Compound	Space group	Case	Method	Remark	Surface energy γ [J m-2]
As1 Ce1 S1	P4/nmm	(1 0 0) surface plane, 5.9 Å film	r²SCAN	doubtful: it includes the strain energy of another functional's geometry	1.12
Ca2 I1 P1	R$\bar{3}$m	(11$\bar{2}$0) surface plane, 17.2 Å film	AM05	doubtful: it includes the strain energy of another functional's geometry	0.76
H6 K1 Rb2 Sc1	Fm$\bar{3}$m	(1 1 0) surface plane, 13.0 Å film	GGA-PBEsol	doubtful: it includes the strain energy of another functional's geometry	0.26
gallium(III) nitride (GaN)	-	(10$\bar{1}$0) surface plane, 5.5 Å film	SevenNet-l3i5 (machine-learned potential)	-	1.40
As2 Co1 Ni1	Pnnm	(0 0 1) surface plane, 7.2 Å film	LDA	doubtful: it includes the strain energy of another functional's geometry	1.41
rutile germania	P4$_2$/mnm	(1 0 0) surface plane, 6.6 Å film	RPBE	doubtful: it includes the strain energy of another functional's geometry	0.44
Sc4GaN5	C2/m	(110) surface, 5.9 Å film	GGA-PBEsol	-	2.68
iridium (Ir)	-	(1 1 0) surface plane, 16.3 Å film	PBEsol+SOC	doubtful: it includes the strain energy of another functional's geometry	3.15